crystal, system, theory, remark, result
"(Li, Hf)-codoped w-AlN with Li on 8.33% and Hf on 16.7% of cation sites", "zero stress, single Al36Hf8Li4N48 SQS, homogeneous polarization switching via the nonpolar h-BN-like phase", HSE06 on r2SCAN+rVV10 geometries, -, calculated band gap (at the transition state) 2.66 eV
anatase TiO2 with 1 B for Ti and 1 Ta for Ti in 16 formula units, "lowest arrangement found, stress-free, space group P1", r2SCAN+rVV10, not checked against measurements, calculated band gap 2.61 eV
"(Zn, Zr)-codoped w-GaN with Zn on 16.7% and Zr on 16.7% of cation sites", "(0001) film, -2% biaxial strain, one Ga32Zn8Zr8N48 SQS", LDA, the same calculation in HSE06 missed its lab check, calculated band gap (counting any defect levels) 1.50 eV
"P42/nmc tetragonal Hf0.5Zr0.5O2, Ag on 6.25% of cation sites, compensating O vacancies on 4.69% of O sites", "fully relaxed, single Hf15Zr15Ag2O61 SQS", HSE06 on r2SCAN+rVV10 geometries, "not checked against measurements; the tetragonal cell is distorted, and is tetragonal only on average", calculated band gap (counting any defect levels) 4.66 eV
"Mg,W-codoped polar orthorhombic Hf0.5Zr0.5O2 (Pca2₁) with 6.25% Mg and 6.25% W on the cation sites", "stress-free, single Hf14Zr14Mg2W2O64 special quasirandom structure, collective polarization reversal through the nonpolar tetragonal intermediate", HSE06 on r2SCAN+rVV10 geometries, the tetragonal structure is distorted, calculated band gap (at the transition state) 4.25 eV
parallel bilayer of Bi2Te3 in AbCaB AbCaB stacking, "registry given bottom first, anions in caps", HSE06 on r2SCAN+rVV10 geometries, not checked against measurements, calculated band gap 1.18 eV
antipolar orthorhombic (Pbca) ZrO2 with Ca on 6.25% of the cation sites and compensating vacancies on 3.12% of the O sites, "clamped to the polar phase's (001) plane at +2% biaxial strain, in its own lowest orientation, one quasi-random Zr30Ca2O62 cell", r2SCAN+rVV10, not checked against measurements, calculated band gap (counting any defect levels) 4.00 eV
ZrO2 (polar orthorhombic Pca2₁) doped with Er on 6.25% of the cation sublattice and charge-balanced by vacancies on 1.56% of O sites, "lattice-matched to the polar phase's (001) plane under +2% biaxial strain, own minimum-energy orientation, cation disorder from a single Zr30Er2O63 SQS", HSE06 on r2SCAN+rVV10 geometries, not checked against measurements; 4f levels left out, calculated band gap (counting any defect levels) 4.88 eV